First-principles data

formula  symmetry  system  functional  remark  result
RuAl  Pm-3m  F trapped at a vacancy of Ru, F next to 2 Al and 2 Ru, including the vacancy's formation, F taken from HF with release of H2, removed Ru referred to the pure element  PBEsol on rescaled r2SCAN geometries  not checked against measurements  energy of solution ΔE_sol (ZPE not included) 2.65 eV; impurity solution energy after r2SCAN zero-point correction 2.58 eV
Ti5Si3  P63/mcm, No. 193  substitutional Cu on the Si site, element-rich limits at μi = μi(pure element) or where a vacancy formation energy reaches zero, other compounds neglected  RPBE on r2SCAN geometries  not checked against measurements  defect formation energy of dissolved Cu, Ti-rich chemical potentials, bulk Cu reference 0.05 eV; defect formation energy of dissolved Cu, Si-rich chemical potentials, bulk Cu reference 2.05 eV
Sb atom inserted into amorphous Si2N2O  -  defect charge -1, EF at mid-gap, mean over cells (lowest-energy site in each)  PBEsol on r2SCAN geometries  not checked against measurements; a learned potential made the glass; the guest binds to a flaw of the glass in some cells; the glass settled further in some cells  solution energy relative to bulk Sb 2.78 eV; dissolution energy with respect to a free Sb atom -0.32 eV
AlNi3  Pm-3m, No. 221  V_Al–H complex, 5 Ni adjacent to H, one Ni relocated from its regular position to one of the Al sites, including the cost of creating the vacancy, reference states: gaseous H2 for H, pure Al for the removed atom  RPBE on rescaled r2SCAN geometries  not checked against measurements; run without spin, though r2SCAN would give the crystal moments; run without spin, though it lies lower with spin  energy of solution ΔE_sol (ZPE not included) 3.00 eV; impurity solution energy after r2SCAN zero-point correction 3.02 eV
Tl atom inserted into amorphous InGaZnO4  -  defect charge +3, EF at mid-gap, mean over cells (lowest-energy site in each)  r2SCAN+rVV10 on r2SCAN geometries  not checked against measurements; a learned potential made the glass  solution energy relative to bulk Tl -0.77 eV; dissolution energy with respect to a free Tl atom -3.12 eV
Ru  P63/mmc  interstitial C, most stable site, C next to 6 Ru, C taken from CH4 with release of H2  r2SCAN+rVV10 on rescaled r2SCAN geometries  the same calculation in r2SCAN missed its lab check on heats of solution  energy of solution ΔE_sol (ZPE not included) 2.90 eV; impurity solution energy after r2SCAN zero-point correction 2.35 eV
CoSi2  Fm-3m, No. 225  substitutional Ru on the Si site, element-rich limits at μi = μi(pure element) or where a vacancy formation energy reaches zero, other compounds neglected  optB86b-vdW on r2SCAN geometries  not checked against measurements  defect formation energy of dissolved Ru, Co-rich chemical potentials, bulk Ru reference 0.13 eV; defect formation energy of dissolved Ru, Si-rich chemical potentials, bulk Ru reference 0.80 eV
Cu  Fm-3m, No. 225  interstitial N, lowest-energy site, N coordinated by 6 Cu, N from NH3 with H2 released  PBEsol on rescaled r2SCAN geometries  the same calculation in r2SCAN missed its lab check on heats of solution  energy of solution ΔE_sol (ZPE not included) 3.11 eV; impurity solution energy after r2SCAN zero-point correction 2.69 eV
hydrogenated a-C containing 36 atom % H (C96H54 supercell)  -  one Kr atom, most stable location in one simulation box, center-to-nearest-atom distance in undisturbed glass: 2.89 Å, shortest contact: Kr···H 2.90 Å  r2SCAN on r2SCAN+rVV10 geometries  not checked against measurements; the glass is a bond-switching model  incorporation energy relative to the isolated gas species (negative if bound) -0.09 eV
Ir  Fm-3m, No. 225  Al at a substitutional site  optB86b-vdW on r2SCAN geometries  not checked against measurements  solution energy of Al relative to bulk Al -1.55 eV
Cu atom inserted into amorphous La2Hf2O7  -  defect charge +2, EF at mid-gap, mean over cells (lowest-energy site in each)  HSE06 on r2SCAN geometries  not checked against measurements; a learned potential made the glass  dissolution energy with respect to a free Cu atom -1.70 eV
WC  P-6m2  Mo on W's site, rich limits set by the pure elements or spontaneous vacancies, ignoring other compounds  optB86b-vdW on r2SCAN geometries  not checked against measurements  defect formation energy of dissolved Mo, W-rich chemical potentials, bulk Mo reference 0.04 eV; defect formation energy of dissolved Mo, C-rich chemical potentials, bulk Mo reference -0.45 eV
Ta2C  P-3m1, No. 164  substitutional Co on the Ta site, element-rich limits at μi = μi(pure element) or where a vacancy formation energy reaches zero, other compounds neglected  optB86b-vdW on r2SCAN geometries  not checked against measurements  defect formation energy of dissolved Co, Ta-rich chemical potentials, bulk Co reference 2.51 eV; defect formation energy of dissolved Co, C-rich chemical potentials, bulk Co reference 1.51 eV
SiO2 (amorphous, Si:OH = 6:1, model formula Si36O75H6)  -  one Xe atom, most stable location in one simulation box, center-to-nearest-atom distance in undisturbed glass: 2.97 Å, shortest contact: Xe···O 3.22 Å  r2SCAN+rVV10  not checked against measurements; the glass is a bond-switching model  incorporation energy relative to the isolated gas species (negative if bound) -0.12 eV; ΔZPE of dissolution 0.01 eV
W  Im-3m, No. 229  C–vacancy complex, C 5-fold coordinated to W, vacancy creation included, relative to C in diamond  r2SCAN+rVV10 on rescaled r2SCAN geometries  not checked against measurements  energy of solution ΔE_sol (ZPE not included) 3.59 eV
Ru atom inserted into amorphous Ni50Ta50  -  relaxed from the largest voids, site-averaged  r²SCAN  not checked against measurements; a learned potential made the glass  solution energy relative to bulk Ru 0.22 eV; E_sol(TS) of the lowest-barrier hop, ref. bulk Ru 1.61 eV
densified non-crystalline SiO2  -  one triplet O2 molecule, most stable site in a single supercell, center 2.57 Å from the nearest unperturbed host atom, shortest guest–host distance d(O–O) = 2.79 Å  rev-vdW-DF2 on r2SCAN+rVV10 geometries  not checked against measurements; the glass is a bond-switching model; the search can miss sites where the gas takes an electron or reacts  incorporation energy relative to the isolated gas species (negative if bound) -0.03 eV
Ti  P63/mmc  Si on Ti's site  PBEsol on r2SCAN geometries  not checked against measurements  solution energy of Si relative to bulk Si -1.68 eV
InGaZnO4 in the amorphous state  -  one H2O molecule, most stable location in one simulation box, center-to-nearest-atom distance in undisturbed glass: 2.01 Å, shortest contact: H···O 1.46 Å  PBE0-D3(BJ) on r2SCAN+rVV10 geometries  not checked against measurements; a learned potential made the glass; for the intact gas, which may also react with the glass  incorporation energy relative to the isolated gas species (negative if bound) -0.31 eV
MoC  P-6m2  Co on Mo's site, rich limits set by the pure elements or spontaneous vacancies, ignoring other compounds  PBEsol on r2SCAN geometries  not checked against measurements  defect formation energy of dissolved Co, Mo-rich chemical potentials, bulk Co reference 2.36 eV; defect formation energy of dissolved Co, C-rich chemical potentials, bulk Co reference 1.91 eV
MoSi2  I4/mmm, No. 139  substitutional Cu on the Si site  RPBE on r2SCAN geometries  not checked against measurements; may not be converged with the cell's size  solution energy of Cu relative to bulk Cu and bulk Si 1.31 eV
thallium interstitial in hydrogenated SiCN glass, 39 at.% hydrogen  -  defect charge +1, EF at mid-gap, mean over cells (lowest-energy site in each)  DD-PBE0 on r2SCAN geometries  not checked against measurements; the glass is a bond-switching model; the glass settled further in some cells  dissolution energy with respect to a free Tl atom -0.88 eV
NiSi  Pnma, No. 62  substitutional Ga on the Ni site, element-rich limits at μi = μi(pure element) or where a vacancy formation energy reaches zero, other compounds neglected  PBEsol on r2SCAN geometries  not checked against measurements  defect formation energy of dissolved Ga, Ni-rich chemical potentials, bulk Ga reference 2.67 eV; defect formation energy of dissolved Ga, Si-rich chemical potentials, bulk Ga reference 1.49 eV
Nb2O5 in the amorphous state  -  one Ar atom, most stable location in one simulation box, center-to-nearest-atom distance in undisturbed glass: 2.61 Å, shortest contact: Ar···O 2.77 Å  rev-vdW-DF2 on r2SCAN+rVV10 geometries  not checked against measurements; a learned potential made the glass  incorporation energy relative to the isolated gas species (negative if bound) 0.34 eV